DFT results

## AlCTi2 [P63/mmc, hexagonal], interstitial helium atom (He_i), He at its preferred site, with 2 Ti and 3 Al in its coordination shell
r2SCAN results
ħω_min of the three He normal modes (frozen host): 42 meV
He vibrational energy ħω (middle of three modes, frozen host lattice): 49 meV
ħω_max of the three He modes (fixed host): 49 meV